According to optB88-vdW, Sr on the Ba site in BaZrSiO₅ (C2/c) (1 in every 4 substituted) has a computed largest gap near EF of 4.064 eV and a computed ε(lowest unoccupied) − ε(highest occupied) of 4.064 eV.
According to DFT-HSE06, Os on the Fe site in Ba₂RuFeO₆ (Fm-3m) (1 in every 4 substituted) (remark: not the ground state; doubtful) has a total spin moment ms of the cell of 22 μB and a maximum local spin moment of 4.096 μB.
At the r²SCAN+D3(BJ) level, a nanosheet of Cu₂MoCl₆ (R3) (2L) shows a WF of 6.02 eV.
At the DFT-HSE06 level, the Y₂Al₃Si₂ (100) surface (C2/m) (19.8 Å thick layer) (remark: doubtful: it includes the strain energy of another functional's geometry) shows a surface energy σ of 1.34 J/m2.
According to MACE-MPA-0 (machine-learned potential), Sr on the Y site in YRhAu₂ (P4/mmm) (1 in every 8 substituted) has a substitutional energy of 1.66 eV.
At the r²SCAN+SOC level, the Ta₄CN₃ (11-20) surface (P-6m2) (5.9 Å thick layer) (remark: doubtful) shows a N(E) within ~0.2 eV of EF of 0.503 states/eV per atom.
At the r²SCAN+D3(BJ)-ATM level, the neutral Cu interstitial in calcium pyroselenite (CaSe₂O₅) (C2/c) (32-atom supercell) shows a total spin moment ms of the cell of 1 μB.
At the PET-OMat-S (machine-learned potential) level, PtPdV6Si2Ge2 (Pm) shows a vt (polycrystal) of 2.588 km/s and a Debye temperature from elastic wave velocities of 359.8 K.
At the DFT-HSE06 level, the CsICl₆ (11-20) surface (R-3m) (20.0 Å thick layer) shows an E_vac − E_VBM of 7.68 eV.
According to HSEsol, the (11-20) surface of VPdS2 (P-6m2) (7.7 Å film) has a N(E) within ~0.2 eV of EF of 0.453 states/eV per atom.
According to MS1, the neutral H interstitial in TlMnAlF₆ (P312) (27-site supercell, all Δμ = 0 relative to the elemental phases) (remark: doubtful: it includes the strain energy of another functional's geometry) has a ΔEf of 1.61 eV.
According to r²SCAN+SOC, the Ti₂Pt₃Zn₂ (0001) surface (R-3m) (13.2 Å thick layer) has a surface energy σ of 0.97 J/m2.
According to WC, neutral antisite Si on the Ge sublattice in CaAg₂GeSi (I4mm) (25-atom supercell) has a N(E) within ~0.4 eV of EF of 0.316 states/eV per atom.
According to DFT-r2SCAN, a neutral Br vacancy (2-fold site) in KBr3 (R-3m) (32-atom cell) has a total spin moment ms of the cell of 0.964 μB and a maximum local spin moment of 0.296 μB.
According to DFT-HSE06, Zn on the Ga site in K₂LiGaAs₂ (Cmce) (1 in every 4 substituted) (remark: doubtful: it includes the strain energy of another functional's geometry) has a substitutional energy of 1.01 eV.
At the DFT-PBEsol level, Sc3Cu (Pnma) shows a computed ε(lowest unoccupied) − ε(highest occupied) of 0.000 eV.
According to EAM (force field), the (110) surface of Fe3Co3Ni (I4mm) (3.5 Å film) has a surface energy σ of 1.85 J/m2.
According to DFT-HSE06, the (10-10) surface of Pb2CdSe3 (P-3m1) (7.3 Å film) has a computed VBM–CBM gap of 1.47 eV.
According to HISS, Y substituting for Sn in δ-AuSn (P63/mmc) (12.5% Y) has a N(E) within ~0.4 eV of EF of 0.298 states/eV per atom.
According to r²SCAN+SOC, the YScAuAg (110) surface (P4mm) (7.3 Å thick layer) has a WF of 3.36 eV.
According to rev-vdW-DF2, a sheet of alpha-SnSe (Pnma) (1 layer) (remark: doubtful) has an electron effective mass m* of 0.12 m0.
According to DFT-r2SCAN, CdZnSSe (Pmn2₁) has a formation energy of -0.84 eV per atom.
According to DFT (LDA), Nb on the Ge site in double perovskite MgLa₂GeO₆ (1 in every 4 substituted) has a computed largest gap near EF of 3.254 eV and a computed ε(lowest unoccupied) − ε(highest occupied) of 0.264 eV.
According to DFT-r2SCAN, the (110) surface of Ni2AgAl3 (P4/mmm) (6.1 Å film) has a WF of 4.69 eV.